{"formula": "fcc Mg", "case": "(311) surface plane, 9.5 Å slab", "xc": "PET-MAD-S 1.6 (machine-learned potential)", "surface energy γ [J m-2]": 0.8, "measured": "Mg (P63/mmc): mean surface energy 0.79 J/m²"}
{"formula": "orthorhombic InGa₂P₃", "sg": "Imm2, #44", "case": "(010) surface plane, 11.8 Å slab", "xc": "HSE06@PBE", "remark": "doubtful: the k-points may have missed a band edge, or a crossing of bands", "electron affinity [eV]": 4.2}
{"formula": "Ga4P3As", "sg": "Amm2", "case": "neutral P vacancy (site 1 of 2), 32-atom cell", "xc": "GGA-PBE", "calculated widest gap in the density of states around EF [eV]": 0.399, "calculated highest occupied to lowest unoccupied eigenvalue gap [eV]": 0.000, "measured": "GaP0.75As0.25 (alloy, F-43m): band gap 2.12 eV (300 K, indirect, single-crystal epitaxial film, optical measurement)"}
{"formula": "MnFe2Co", "sg": "P3m1", "case": "(11-20) surface, 7.3 Å film", "xc": "GGA-PBE", "remark": "doubtful", "work function [eV]": 4.3}
{"formula": "tetragonal AgTcO₄", "sg": "I4₁/a, #88", "case": "(001) surface plane, 5.5 Å slab", "xc": "DFT-LDA", "ionization potential (IP) [eV]": 7.0}
{"formula": "B1 AlN", "case": "(110) surface plane, 10.0 Å slab", "xc": "r2SCAN meta-GGA", "ionization potential (IP) [eV]": 4.7, "measured": "AlN (P63mc): ionisation energy 9.5 eV (air-exposed epitaxial film, unchanged after sputter and anneal, synchrotron ARUPS)"}
{"formula": "rhombohedral B₂NP", "sg": "R3m, #160", "case": "substitutional Ga impurity at the B site (next to 1 N), substitution level 1/26", "xc": "LAK", "calculated widest gap in the density of states around EF [eV]": 0.748, "calculated highest occupied to lowest unoccupied eigenvalue gap [eV]": 0.748}
{"formula": "TaNbP2", "sg": "Pc", "xc": "GGA-PBEsol", "atomic volume [A^3/atom]": 16}
{"formula": "AgInSn", "sg": "P3m1", "case": "(11-20) surface, 5.0 Å film", "xc": "GGA-PBEsol", "work function [eV]": 4.2}
{"formula": "trigonal Sn₃N₄", "sg": "P31c, #159", "case": "substitutional C impurity at the N site (site 4 of 4), substitution level 1/16", "xc": "r2SCAN meta-GGA", "cell spin magnetic moment [μ_B]": 1, "maximum site-projected spin moment [μ_B]": 0.551}
{"formula": "monoclinic Bi₄PO₄Cl", "sg": "C2/m, #12", "xc": "GGA-PBEsol", "remark": "doubtful: the gap is so narrow that the bands may be inverted", "reciprocal of the direction-averaged inverse hole effective mass [m_e]": 0.359}
{"formula": "Au3CuSn4", "sg": "C2/m", "case": "(100) surface, 5.4 Å film", "xc": "DFT-LDA", "work function [eV]": 4.4}
{"formula": "cubic antiperovskite Ba₃NAs", "xc": "r2SCAN meta-GGA", "calculated Eg [eV]": 0.2}
{"formula": "BiSbS3", "case": "sheet", "xc": "DFT-LDA", "electron affinity [eV]": 5.6}
{"formula": "rhombohedral ordered Si₁.₅Ge₁.₅N₄", "sg": "R3̄m, #166", "xc": "DFT-LDA", "calculated Eg [eV]": 2.5}
{"formula": "trigonal CdZn₅S₃Se₃", "sg": "P3m1, #156", "xc": "DFT-LDA", "calculated widest gap in the density of states around EF [eV]": 0.733, "calculated highest occupied to lowest unoccupied eigenvalue gap [eV]": 0.733}
{"formula": "InAl3AsBi3", "sg": "Cm", "case": "(010) surface, 8.9 Å film", "xc": "HSE06 hybrid DFT", "calculated minimum vertical band gap [eV]": 1.410}
{"formula": "monoclinic LiGeSiN₃", "sg": "Cm, #8", "xc": "DFT-LDA", "atomic volume [A^3/atom]": 10}
{"formula": "CrB-type ZrSi", "case": "(110) surface plane, 7.0 Å slab", "xc": "GGA-PBEsol", "surface energy γ [J m-2]": 2.6}
{"formula": "tetragonal LaC₂", "sg": "I4/mmm, #139", "case": "(110) surface plane, 13.8 Å slab", "xc": "PET-MAD-S 1.6 (machine-learned potential)", "surface energy γ [J m-2]": 0.6}
{"formula": "monoclinic GeSiN₂O", "sg": "Cm, #8", "xc": "MACE-MPA-0 (machine-learned potential)", "formation energy [eV/atom]": -1.2}
{"formula": "hexagonal TiSiC₂", "sg": "P6₃mc, #186", "xc": "GGA-PBE", "remark": "doubtful: it includes the strain energy of another functional's geometry", "formation energy [eV/atom]": -0.1}
{"formula": "spinel CuTi₂S₄", "case": "substitutional As impurity at the S site, doped with 6.25% arsenic", "xc": "GGA-PBEsol", "lattice constant a [Å]": 9.904, "average bond length at the dopant site (4 nearest neighbors) [Å]": 2.451, "volume change per atom [%]": 0.927}
{"formula": "ordered Sb₂S₁.₅Te₁.₅", "case": "neutral missing Sb atom (next to 5 S and 1 Te) in a sheet, supercell size: 20 atoms, reference: pure elements", "xc": "PBE+D3", "remark": "doubtful: it includes the strain energy of another functional's geometry", "formation energy [eV]": 1.8}
{"formula": "2H-SnS2", "sg": "P-3m1", "case": "sheet, 5 layers", "xc": "PBE+D3(BJ)", "ionization potential (IP) [eV]": 6.6, "measured": "SnS2 (P-3m1): ionisation energy 6.44 eV (single crystal, 300 K, slight surface contamination, possible band bending, XPS)"}
{"formula": "HfZr3O8", "sg": "I-42m", "case": "neutral Zr interstitial, 24-atom cell, from the pure elements", "xc": "SevenNet-0+D3(BJ) (machine-learned potential)", "formation energy [eV]": 3.8}
{"formula": "orthorhombic Hf₄CN₃", "sg": "Cmmm, #65", "xc": "r2SCAN meta-GGA", "lattice constant a [Å]": 6.434, "lattice constant b [Å]": 9.085, "c-axis lattice parameter [Å]": 3.210}
{"formula": "ZnGa₂S₄", "case": "(101)-oriented slab, approximately 9 Å thick, indexed in the unit cell of the ordered structure", "xc": "HSE06@PBE", "electron affinity [eV]": 3.8}
{"formula": "monoclinic Ga₂AlNAs₂", "sg": "Pm, #6", "case": "neutral native Al interstitial, supercell size: 24 atoms, reference: pure elements", "xc": "PBE+D4", "remark": "doubtful: it includes the strain energy of another functional's geometry", "formation energy [eV]": 1.6}
{"formula": "trigonal Ca₂SbCl", "sg": "P3m1, #156", "case": "(112̄0) surface plane, 6.9 Å slab", "xc": "GGA-PBEsol", "ionization potential (IP) [eV]": 3.9}
{"formula": "Ba2SnO4", "case": "(001) film, about 13 Å thick", "xc": "TPSS", "ionization potential (IP) [eV]": 3.7}
{"formula": "monoclinic In₂GaAlP₄", "sg": "Cm, #8", "case": "(010) surface plane, 10.0 Å slab", "xc": "r2SCAN+D4", "surface energy γ [J m-2]": 0.9}